DFT results

ωB97M-V/SMD//B3LYP-D4 run on aqueous cleavage of the Si-Ge bond of Si(OH)2-Ge on an edge of a ten-atom cage cut from silicon and capped with H, as on a (100) face, with Si elsewhere (a cluster model of SiGe) by HF, 3 further explicit waters, etchant at 1 mol/L, associative path (remark: this method missed its lab check; in ωB97M-V/SMD it lies below a neighboring minimum, so is no barrier from that side) finished: Gibbs energy of the second transition state relative to the separated reactants (Si-Ge breaks, 25 °C) = 35.6 kJ/mol
r²SCAN+rVV10 run on PH3 adsorbed on AlN(10-10), with one F on each top Al and one H on each top N, coverage 1.08 per nm², intact finished: deformation energy of the surface = 0.02 eV, deformation energy of the adsorbate = 0.01 eV, interaction energy of the deformed adsorbate and surface = -0.43 eV, nonlocal dispersion term of the adsorption energy = -0.15 eV, zero-point energy change on adsorption = 0.04 eV, highest harmonic wavenumber of the adsorbate = 2437 cm-1
r²SCAN ΔSCF on r²SCAN+rVV10 geometries run on hydroxylated w-ZnO(0001) with a bridging OH coverage of 5.6 nm⁻², I atom (bonded to Si) of intact adsorbed SiH2I2, coverage 0.92 per nm² (remark: not checked against measurements; the slab has an unscreened polarization field; at best metastable, as a reacted form is lower; a bond of the surface opens) finished: core-level I 3d5/2 binding-energy shift (relative to I bonded to Si in gaseous SiH2I2) = -3.33 eV, initial-state part of the I 3d5/2 shift (relative to I bonded to Si in gaseous SiH2I2) = -1.76 eV, final-state (screening) part of the I 3d5/2 shift (relative to I bonded to Si in gaseous SiH2I2) = -1.57 eV
HSE06-D3(BJ)//r²SCAN+rVV10 run on α-cristobalite SiO2(101) surface with 4.9 single silanol groups/nm², reaction O-H* + InMe2(dmp) → O-InMe(dmp)* + CH4 (first ligand exchange; dmp = 3-dimethylaminopropyl), 1.63 nm² cell (remark: r2SCAN+rVV10 missed its lab check on barriers) finished: activation barrier (from the adsorbed state) = 0.74 eV, transition-state energy (relative to the separated reactants) = -0.16 eV, reverse barrier (from the adsorbed products) = 1.30 eV
RPBE ΔSCF on r²SCAN+rVV10 geometries run on pristine Co(0001), surface Co atom (bonded to 9 Co, and to O of the adsorbate; 0.1 Å above the adsorbate-free surface's top heavy atom; one of 2 alike) beside intact adsorbed tBuCOOH, coverage 1.19 per nm² (remark: its lab check passed, but had no case like this; its calibration, in a metal, may not carry over; about the mean of a spin-split line) finished: core-level Co 2p3/2 binding energy (from the Fermi level, calibrated to one measured line) = 778.05 eV
r²SCAN+rVV10 run on cation-anion co-doped m-ZrO2 (P21/c), V on 3.12% of cation sites, N on 1.56% of anion sites, stress-free, one quasi-random Zr31VO63N cell finished: mean Bader charge of V = 2.17 e, mean Bader charge of Zr = 2.68 e, mean Bader charge of O = -1.34 e, mean Bader charge of N = -1.13 e
r²SCAN+rVV10//rev-vdW-DF2 run on reaction H2O* + O* → 2 OH* on Al/Co-terminated CoAl(110) precovered with 6.6 AlCl per nm², 0.91 nm² cell (remark: the same calculation in rev-vdW-DF2 missed its lab check on clean surfaces' barriers; an adsorbed state may be short-lived; the slab's lower magnetic state isn't used) finished: activation barrier from the separately adsorbed reactants = 0.38 eV
HISS run on one F atom replacing one O atom in amorphous Ga-Zn oxide (Ga:Zn atomic ratio 2:1), at an O site originally bonded to Ga at 1.81 Å, Ga at 1.88 Å, Zn at 1.99 Å (remark: a learned potential made the glass; not checked against measurements; one site in one model; one of its charges may have a lower form; includes a lasting rearrangement of the glass) finished: transition level below conduction band (+1/-1) = 0.18 eV
HSE06 run on interstitial oxygen in amorphous indium gallium zinc oxide (In:Ga:Zn = 5:1:6), at a site where it rests at charge 0 as a peroxide ion, with O bonded to Zn at 1.97 Å, Zn at 1.99 Å, and O bonded to In at 2.15 Å, In at 2.24 Å (remark: a learned potential made the glass; not checked against measurements, and a related check on crystals missed; a single hole may be bound too weakly; one site in one model; includes a lasting rearrangement of the glass; a lower form of another sort isn't counted) finished: effective correlation energy U = -1.44 eV
ωB97X-D3(BJ) run on gas-phase reaction Pt(NH2)F5 + NH3 → Pt(NH2)2F4 + HF finished: activation entropy at 298 K and 1 bar (from separated reactants, triplet path) = -124.2 J/(mol K), zero-point contribution to the activation enthalpy (from separated reactants, triplet path) = -2.5 kJ/mol
r²SCAN+rVV10//rev-vdW-DF2 run on loss of the acetylacetonate ligand from Al(acac)(CH3)* giving Al(CH3)* + acac* on Al-terminated NiAl(100), acac: acetylacetonate (remark: the same calculation in rev-vdW-DF2 missed its lab check) finished: activation barrier from the adsorbed reactant = 1.15 eV
RPBE on r²SCAN geometries run on dimerized Si(100) (2×1) with a single Br chemisorbed on every dimer atom, one impact of a neutral 25 eV Ne atom, incident along the normal, on a line that passes 0.93 Å from Br 2.1 Å above the top and 0.70 Å from Si at the top, slab at 0 K (remark: not checked against measurements; one trajectory, not a mean) finished: lasting energy change (of the relaxed slab and whatever left it, at rest, over the untouched slab and the free projectile) = 4.85 eV
r2SCAN run on Ta substituting for Sc at the Σ3 (112)[1-10] symmetric tilt grain boundary in L12 Al3Sc, one solute atom per 1.64 nm² (remark: not checked against measurements; the host has moments that may be an artifact; the cut leaves faces that lie above the crystal's plain ones) finished: Rice-Wang change in the work of separation per solute atom (negative if embrittling) (solute at its most stable site on either fracture surface) = -0.02 eV, change in the work of separation per area (solute at its most stable site on either fracture surface) = 0.00 J/m², free-surface segregation energy from a substitutional site in bulk Al3Sc (negative if bound) (solute at its most stable site on either fracture surface) = -0.71 eV
LDA run on Ga2O3 analogue of monolayer α-In2Se3, in a form with sixfold metals and the middle anion centred (AbCaB), on its own relaxed lattice (remark: not checked against measurements) finished: energy relative to the polar form = 31.91 meV per 5-atom cell
RPBE on r²SCAN+rVV10 geometries run on a shorted capacitor of wurtzite Al0.67Sc0.33N (0001) between Mo(110) electrodes, 8 cation planes thick, ordered alloy with zigzag chains of the rarer cation, bcc Mo strained to fit the film, single domain, with Y in place of all the outermost cations at its top interface, polarized away from the top interface (remark: not checked against measurements; carriers spilled into the film in r2SCAN+rVV10, so barriers and fields reflect a pinned band edge, not the interface) finished: shift of the top interface's electron barrier from the stoichiometric interface's = -1.32 eV
r²SCAN+rVV10 run on β-ZrF4(-111), ligand transfer F* + CCl4 → Cl* + CFCl3, which hands Cl to a top Zr atom (originally bonded to 6 F), 1.80 nm² cell (remark: the saddle may be that of another motion) finished: zero-point correction to the activation barrier (from the adsorbed state) = 0.01 eV, zero-point correction to the transition-state energy (relative to the separated reactants) = 0.03 eV